Computed values

We ran LDA on polar orthorhombic (Pca21) Hf0.5Zr0.5O2 with Lu on 6.25% of the cation sites and Ta on 6.25% of the cation sites (stress-free, one quasi-random Hf14Zr14Lu2Ta2O64 cell) (remark: not checked against measurements) and found that its orientationally averaged ε∞ is 5.35.
When a substitutional niobium dopant in α-Ti (space group #194) is calculated with r2SCAN (remark: the same calculation in PBEsol missed its lab check), the lowest principal value of the force dipole tensor (positive when it dilates the crystal) is 0.4 eV, the P2, elastic dipole tensor eigenvalue with P1 ≤ P2 ≤ P3 (positive for expansion) is 0.4 eV and the maximum eigenvalue of the elastic dipole tensor Pij (positive = expansive) is 1.9 eV.
When the reaction O-SiH3* + H → O-SiH2* + H2 (hydrogen abstraction by a radical; following O-H* + SiH3(NiPr2) → O-SiH3* + HNiPr2; the grafted Si is bonded to one O of the surface) on SiO₂(101) (α-cristobalite, 4.9 single silanols/nm²) (simulation box cross-sectional area: 1.63 nm2) is calculated with RPBE//r2SCAN+rVV10 (remark: not checked against measurements; no other adsorption site was searched), the energy of adsorption of the unreacted species (exothermic taken as negative) is 0.06 eV.
We ran r2SCAN+SOC + Boltzmann transport with a constant relaxation time on NiTaP (space group #62) (r2SCAN-relaxed structure, b < a < c) (remark: the same calculation in r2SCAN missed its lab check on Hall coefficients for a constant mean free path) and found that its low-field Hall coefficient R0 for H ∥ a at T = 295 K is 15.3 ×10⁻¹⁰ m³/C, its 295 K ordinary Hall coeff. (low field, B along b, − for electrons, + for holes) is 12.4 ×10⁻¹⁰ m³/C, its low-field ordinary Hall coefficient RH at 295 K for B ∥ c is -65.8 ×10⁻¹⁰ m³/C and its direction-averaged initial slope dρ_H/dB of the ordinary Hall resistivity at 295 K (negative if electron-like) is -12.7 ×10⁻¹⁰ m³/C.